Computed values

compound & space group & case & method & remark & result \\
\hline
AlZnAu$_2$La & F222 & - & r²SCAN & - & density of states within about 0.4 eV of the Fermi level 0.596 states/eV per atom; shear modulus (Hill average) 16.50 GPa; Young's modulus (Hill average) 46.88 GPa; Poisson's ratio (Hill average) 0.420; longitudinal speed of sound in a polycrystal 3.483 km/s; transverse speed of sound in a polycrystal 1.292 km/s \\
La8GeSe4S3 & R-3m & neutral La vacancy (next to 3 S and 3 Se), 32-atom cell & r²SCAN & - & density of states within about 0.4 eV of the Fermi level 0.462 states/eV per atom \\
ZnRu$_2$V & P4/mmm & - & PBEsol & - & density of states within about 0.4 eV of the Fermi level 0.702 states/eV per atom; shear modulus (Hill average) 91.42 GPa; Young's modulus (Hill average) 243.6 GPa; elastic constant C11 365.8 GPa; elastic constant C12 189.8 GPa; elastic constant C13 196.9 GPa \\
D022 vanadium trialuminide & - & Pt$_{\mathrm{Al}}$ (site 1 of 2), 1-in-27 replacement & HISS & - & density of states within about 0.4 eV of the Fermi level 0.282 states/eV per atom \\
InRhLa & P31m & - & mTASK & - & density of states within about 0.4 eV of the Fermi level 0.632 states/eV per atom \\
tetragonal Zr₄CoAg & P4/mmm & - & r²SCAN+rVV10 & - & density of states within about 0.4 eV of the Fermi level 0.656 states/eV per atom; spin polarisation near the Fermi level -2.94 %; largest spin moment on one atom 1.509 μB \\
Zr$_5$Sb$_3$Se & P6$_3$/mcm & Bi$_{\mathrm{Sb}}$, 1-in-12 replacement & r²SCAN & - & density of states within about 0.4 eV of the Fermi level 0.560 states/eV per atom \\
AlAu$_4$ & I4/m & neutral H$_{\mathrm{i}}$, 25-atom supercell & HSE06 & - & density of states within about 0.4 eV of the Fermi level 0.222 states/eV per atom \\
YRhAu2 & I-4m2 & neutral Xe interstitial, 32-atom cell & r²SCAN+D3(BJ) & doubtful: a label or description may not fit the structure that was computed & density of states within about 0.4 eV of the Fermi level 0.378 states/eV per atom \\
YAlSn2 & P4/mmm & neutral Sn vacancy, 32-atom cell & r²SCAN & - & density of states within about 0.4 eV of the Fermi level 0.445 states/eV per atom \\
PtRh$_2$V & Ama2 & neutral Rh$_{\mathrm{V}}$, 32-atom supercell & r²SCAN & - & density of states within about 0.4 eV of the Fermi level 0.944 states/eV per atom \\
Ca3YHf2As6 & C2/m & - & vdW-DF-cx & - & density of states within about 0.4 eV of the Fermi level 0.292 states/eV per atom \\
Cu3Au-type SnNi$_3$ & - & - & rSCAN & - & density of states within about 0.4 eV of the Fermi level 0.789 states/eV per atom \\
IrMo$_5$V$_6$ & Immm & neutral Vac$_{\mathrm{V}}$ (8-fold site), 24-atom supercell & r²SCAN+D3(BJ)+SOC & - & density of states within about 0.4 eV of the Fermi level 0.705 states/eV per atom \\
In$_2$AuNi$_2$ & P3m1 & neutral V$_{\mathrm{Ni}}$ (next to 4 Au, 4 In and 3 Ni), 30-atom supercell & r²SCAN & - & density of states within about 0.4 eV of the Fermi level 0.550 states/eV per atom \\
Nb$_3$TaCa$_3$N$_8$ & R$\bar{3}$m & - & PBEsol & - & density of states within about 0.4 eV of the Fermi level 0.245 states/eV per atom; shear modulus (Hill average) 134.0 GPa; Young's modulus (Hill average) 323.9 GPa; elastic constant C11 418.4 GPa; elastic constant C12 93.85 GPa; elastic constant C13 82.43 GPa \\
L12 Ni$_3$Cr & Pm$\bar{3}$m & - & OFR2 & - & density of states within about 0.4 eV of the Fermi level 1.213 states/eV per atom; spin polarisation near the Fermi level 58.28 %; largest spin moment on one atom 2.329 μB \\
Sn$_2$Ru & I4/mcm & As$_{\mathrm{Sn}}$, 1-in-16 replacement & r²SCAN & - & density of states within about 0.4 eV of the Fermi level 0.568 states/eV per atom \\
Sn$_2$Ir & Fm$\bar{3}$m & Cr$_{\mathrm{Sn}}$, 1-in-16 replacement & BEEF-vdW & - & density of states within about 0.4 eV of the Fermi level 0.463 states/eV per atom; spin polarisation near the Fermi level 5.31 %; net spin moment of the cell 2.566 μB; largest spin moment on one atom 3.093 μB \\
W$_5$Nb$_{11}$ & Pm$\bar{3}$m & - & optB88-vdW & - & density of states within about 0.4 eV of the Fermi level 1.015 states/eV per atom \\
Zn$_4$PdCa$_2$Si$_3$ & P$\bar{4}$m2 & Ga$_{\mathrm{Zn}}$ (site 3 of 3), 1-in-12 replacement & r²SCAN & - & density of states within about 0.4 eV of the Fermi level 0.273 states/eV per atom \\
Al$_8$Au$_4$CaSi & P4mm & - & r²SCAN+SOC & - & density of states within about 0.4 eV of the Fermi level 0.250 states/eV per atom \\
Al$_6$AgSr & P4/mmm & Zn$_{\mathrm{Ag}}$, 1-in-4 replacement & r²SCAN & - & density of states within about 0.4 eV of the Fermi level 0.250 states/eV per atom \\
Ag$_6$Au$_7$ & R$\bar{3}$m & Pb$_{\mathrm{Ag}}$ (16-fold site), 1-in-24 replacement & r²SCAN & - & density of states within about 0.4 eV of the Fermi level 0.260 states/eV per atom \\
Sn$_2$Ni$_9$Sb & I4/mmm & neutral V$_{\mathrm{Ni}}$ (site 2 of 4), 48-atom supercell & PBEsol & - & density of states within about 0.4 eV of the Fermi level 0.892 states/eV per atom \\
AlB2-type hafnium diboride & P6/mmm & Na$_{\mathrm{Hf}}$, 1-in-8 replacement & HSE06 & - & density of states within about 0.4 eV of the Fermi level 0.113 states/eV per atom \\
Zn$_3$AgTi$_{12}$ & P4/mmm & neutral V$_{\mathrm{Zn}}$ (site 2 of 2), 32-atom supercell & PBEsol & - & density of states within about 0.4 eV of the Fermi level 1.400 states/eV per atom \\
Pt$_9$RuMg$_2$ & P4/mmm & - & SCAN & - & density of states within about 0.4 eV of the Fermi level 0.889 states/eV per atom \\
Ru4Al3B2 & P4/mmm & neutral Al vacancy (next to 4 Al, 2 B and 8 Ru), 36-atom cell & r²SCAN & - & density of states within about 0.4 eV of the Fermi level 0.376 states/eV per atom \\
SnZn$_2$AuSr & I4mm & - & HSEsol & - & density of states within about 0.4 eV of the Fermi level 0.307 states/eV per atom \\
Ru$_2$B$_3$ & P6$_3$/mmc & Se$_{\mathrm{B}}$ (6-fold site), 1-in-24 replacement & HSE06 & - & density of states within about 0.4 eV of the Fermi level 0.162 states/eV per atom \\
Ti$_6$HfSiC$_4$ & P$\bar{6}$m2 & - & optB88-vdW & - & density of states within about 0.4 eV of the Fermi level 0.465 states/eV per atom \\